Calculations on In4GaSb2As3 [Cm] (+0.5% biaxial strain in the (100) plane) with GAM yield an energy relative to the unstrained cell of 0.350 meV/atom and a mean in-plane stress, positive in tension of 0.404 GPa.